Simulation summary

When Sc2Te (I4/mmm) is calculated with BEEF-vdW, the volume is 22.9 Å³/atom.
We ran PET-MAD-S 1.6 (machine-learned potential) on In3Al2P4Sb (R3m) and found that its volume is 25.1 Å³/atom.